1. Y9Cu2Pd22Au3 [P1], far configuration: DFT (PBEsol) density of electronic states g(E) within roughly 0.4 eV on either side of the Fermi level 0.451 states/eV per atom, pair interaction energy E_int (negative values indicate attraction) 0.040 eV
2. AgAlSeSO8 [Cm]: hybrid DFT (HSE06) theoretical density 3.865 g/cc, mean distance to the closest neighbouring atom 1.630 Å, lattice parameter a 8.100 Å, lattice constant b 5.177 Å, c lattice constant 7.671 Å, conventional-cell β 87.11 °
3. MgZnGe3O8 [Cm], Mg_{i}⁰, 26-site supercell, all Δμ = 0 relative to the elemental phases: DFT (PBEsol) (remark: doubtful: a reported test of magnetic order or of stability may not show what is said of it) ΔE_f 0.51 eV
4. Cs5H4Br (010) [C2/m], film thickness 9.1 Å: r²SCAN+D3(BJ) surface energy 0.24 J m-2
5. gadolinium oxytelluride [I4/mmm]: PBEsol+SOC largest on-site spin moment 6.729 Bohr magnetons, largest magnitude of the atomic orbital moment μ_L 0.026 Bohr magnetons
6. Ta2Fe3Ni [R-3m], Mo_{Ta}, site fraction 1/8: DFT (PBEsol) ΔE_sub 0.65 eV
7. Zr4In2AlGa [P4/mmm]: r²SCAN-L density of electronic states g(E) within roughly 0.4 eV on either side of the Fermi level 0.606 states/eV per atom
8. PdZn3 (111) [Pm-3m], film thickness 6.6 Å: hybrid DFT (HSE06) (remark: doubtful) density of electronic states g(E) within roughly 0.2 eV on either side of the Fermi level 0.268 states/eV per atom
9. Pt3Au2Cu4 (100) [C2/m], film thickness 12.0 Å: DFT (r2SCAN) mean distance to the closest neighbouring atom 2.609 Å, height difference between the highest and lowest nuclei in the film 10.59 Å, closest atom–atom distance 2.570 Å
10. TaIrCo [P63/mmc], Nb_{Ta}, 8.33% Nb doping: HISS density of electronic states g(E) within roughly 0.4 eV on either side of the Fermi level 0.452 states/eV per atom
11. ZrAuGa, (11-20) film, about 9 Å thick, with Cu for the outermost Au: HSEsol vacuum work function 4.24 eV
12. ZrTi2Fe3 [P4/mmm]: DFT (r2SCAN) volume per atom 13.7 Å^3/atom
13. Sr5MgIn4 [P4/mmm]: SCAN+rVV10 density of electronic states g(E) within roughly 0.2 eV on either side of the Fermi level 0.538 states/eV per atom
14. Ba4InO, (001) thin film, roughly 9 angstroms thick, using the ordered phase's crystallographic axes, outermost barium atoms replaced by strontium: DFT (PBEsol) vacuum work function 2.36 eV
15. Ir2RhPt12 [I4/m]: PET-OMat-S (machine-learned potential) elastic stiffness constant C44 85.25 GPa, largest normal-mode wavenumber at the simulation cell's Brillouin-zone center 179.8 cm⁻¹, E_mix (ref. RhPt4 and IrPt4, both I4/m) -1.226 meV/atom, ν_VRH 0.376, longitudinal acoustic velocity (polycrystalline average) 4.039 km s⁻¹, polycrystalline shear wave velocity 1.798 km s⁻¹
16. CaGaAl2, (001) film, about 11 Å thick (on the ordered crystal's own axes), with Sn for the outermost Al: DFT (PBEsol) (remark: doubtful) density of electronic states g(E) within roughly 0.2 eV on either side of the Fermi level 0.387 states/eV per atom